Computed values

ordered Hf₀.₅Zr₀.₅O₂ [P1̄], C(Hf) defect, an ordered alloy | DD-RSH-CAM (remark: this charge state isn't settled) | r_min(C–O), charge state q = +4 1.25 Å | off-center distance of the C dopant, charge state +4 1.28 Å | r_min(C–O), charge state q = +3 1.26 Å | off-center distance of the C dopant, charge state +3 1.38 Å | r_min(C–O), charge state q = +1 1.26 Å | off-center distance of the C dopant, charge state +1 1.34 Å
cubic perovskite SrTiO₃, Cᵢ defect | DD-RSH-CAM (remark: the perfect host is probably unstable at 0 K; this charge state isn't settled) | r_min(C–O), charge state q = +4 1.26 Å | r_min(C–O), charge state q = -1 1.32 Å | r_min(C–O), charge state q = -2 1.40 Å
rutile (TiO₂), C(Ti) defect | HSE06 hybrid DFT | r_min(C–O), charge state q = +4 1.29 Å | off-center distance of the C dopant, charge state +4 1.14 Å | r_min(C–O), charge state q = 0 1.28 Å | off-center distance of the C dopant, charge state 0 1.13 Å
wurtzite BeO [P63mc], C on O's site | HSE06 hybrid DFT (remark: this charge state isn't settled) | r_min(C–O), charge state q = +6 1.40 Å | off-center distance of the C dopant, charge state +6 1.61 Å | r_min(C–O), charge state q = +4 1.29 Å | off-center distance of the C dopant, charge state +4 1.56 Å | r_min(C–O), charge state q = +3 1.24 Å | off-center distance of the C dopant, charge state +3 0.77 Å
Pb₂ZrTiO₆ [R3m], Cᵢ defect | r2SCAN meta-GGA | r_min(C–O), charge state q = +4 1.29 Å | r_min(C–O), charge state q = -2 1.44 Å
rhombohedral YOF [R3̄m], C(Y) defect | r2SCAN meta-GGA | r_min(C–O), charge state q = -3 1.27 Å | off-center distance of the C dopant, charge state -3 1.94 Å
tetragonal perovskite PbTiO₃, Cᵢ defect | HSE06 hybrid DFT | r_min(C–O), charge state q = +4 1.27 Å | r_min(C–O), charge state q = 0 1.26 Å | r_min(C–O), charge state q = -1 1.33 Å | r_min(C–O), charge state q = -2 1.41 Å
bixbyite In₂O₃, Cᵢ defect | r2SCAN meta-GGA | r_min(C–O), charge state q = +4 1.28 Å | r_min(C–O), charge state q = +2 1.30 Å
α-quartz SiO2 [P3221], C on O's site | HSE06 hybrid DFT (remark: this charge state isn't settled) | r_min(C–O), charge state q = +4 1.11 Å | off-center distance of the C dopant, charge state +4 0.90 Å | r_min(C–O), charge state q = +2 1.26 Å | off-center distance of the C dopant, charge state +2 0.63 Å | r_min(C–Si), charge state q = 0 1.79 Å | off-center distance of the C dopant, charge state 0 0.09 Å
cubic Sc₂O₃ [Ia3̄], C(Sc) defect, on the 24d site with 6 O neighbours at a mean 2.12 Å | r2SCAN meta-GGA | r_min(C–O), charge state q = +1 1.29 Å | off-center distance of the C dopant, charge state +1 1.04 Å | r_min(C–O), charge state q = -1 1.34 Å | off-center distance of the C dopant, charge state -1 0.83 Å
sapphire (Al₂O₃), C(Al) defect | DD-RSH-CAM (remark: this charge state isn't settled) | r_min(C–O), charge state q = -4 1.33 Å | off-center distance of the C dopant, charge state -4 1.69 Å | r_min(C–O), charge state q = -5 1.45 Å | off-center distance of the C dopant, charge state -5 1.76 Å
ferroelectric LiTaO3 [R3c], C on O's site | r2SCAN meta-GGA | r_min(C–O), charge state q = +4 1.30 Å | off-center distance of the C dopant, charge state +4 1.65 Å | r_min(C–Ta), charge state q = -2 1.89 Å | off-center distance of the C dopant, charge state -2 0.11 Å
yttrium aluminum garnet (Y₃Al₅O₁₂), Cᵢ defect | HSE06 hybrid DFT | r_min(C–O), charge state q = +4 1.25 Å | r_min(C–O), charge state q = +2 1.31 Å | r_min(C–O), charge state q = +1 1.34 Å | r_min(C–O), charge state q = 0 1.29 Å | r_min(C–O), charge state q = -1 1.38 Å | r_min(C–O), charge state q = -2 1.51 Å
ferroelectric LiNbO₃, C(Li) defect | HSE06 hybrid DFT (remark: this charge state isn't settled) | r_min(C–O), charge state q = +3 1.29 Å | off-center distance of the C dopant, charge state +3 0.68 Å | r_min(C–O), charge state q = +1 1.40 Å | off-center distance of the C dopant, charge state +1 2.00 Å
beta-Ga₂O₃, C(O) defect, on the 4i site with 3 Ga neighbours at a mean 1.87 Å | r2SCAN meta-GGA | r_min(C–O), charge state q = +4 1.27 Å | off-center distance of the C dopant, charge state +4 1.60 Å | r_min(C–O), charge state q = +3 1.20 Å | off-center distance of the C dopant, charge state +3 1.22 Å | r_min(C–O), charge state q = +2 1.26 Å | off-center distance of the C dopant, charge state +2 1.05 Å
wurtzite ZnO [P63mc], interstitial C | HSE06 hybrid DFT | r_min(C–O), charge state q = +4 1.27 Å | r_min(C–O), charge state q = +2 1.27 Å | r_min(C–O), charge state q = +1 1.20 Å
HfO2 [Pca21], interstitial C | r2SCAN meta-GGA | r_min(C–O), charge state q = +4 1.29 Å | r_min(C–O), charge state q = 0 1.32 Å | r_min(C–O), charge state q = -1 1.39 Å
tetragonal BaTiO₃ [P4mm], C(Ba) defect | DD-RSH-CAM (remark: the perfect host is probably unstable at 0 K) | r_min(C–O), charge state q = +2 1.26 Å | off-center distance of the C dopant, charge state +2 1.71 Å | r_min(C–O), charge state q = 0 1.34 Å | off-center distance of the C dopant, charge state 0 1.34 Å
ZrO2 [Pca21], C on Zr's site | HSE06 hybrid DFT | r_min(C–O), charge state q = -2 1.30 Å | off-center distance of the C dopant, charge state -2 1.65 Å
WO₃ [P2₁/c], C(O) defect, on the 4e site with 2 W neighbours at a mean 1.97 Å | r2SCAN meta-GGA | r_min(C–O), charge state q = +6 1.28 Å | off-center distance of the C dopant, charge state +6 2.54 Å | r_min(C–O), charge state q = +5 1.28 Å | off-center distance of the C dopant, charge state +5 2.55 Å